Simulation summary

## HfZrO4 (space group Pc), La on Zr's site next to interstitial H, polar orthorhombic phase, Hf and Zr in alternate (001) planes, charge +1, spin 1/2, about C1 symmetry, nucleus: Zr with 7 O at 2.02 to 2.27 Å, 2.12 Å from the atom with the most spin
PBEsol on HSE06 geometries results
remark: a lower, rearranged state exists
quadrupole interaction constant eQV_zz/h for zirconium-91: 37.5 MHz
atomic spin population (Voronoi partitioning): -0.009 electrons

## monoclinic ZrO2, Ge-Ge pair (Ge_Zr–Ge_Zr), charge +1, spin 1/2, about Ci symmetry, nucleus: Zr with 7 O at 2.03 to 2.44 Å, 3.92 Å from the atom with the most spin, mean of 2 alike
HSE06 results
quadrupole interaction constant eQV_zz/h for zirconium-91: -39.1 MHz
EFG asymmetry parameter η: 0.14
atomic spin population (Voronoi partitioning): 0.000 electrons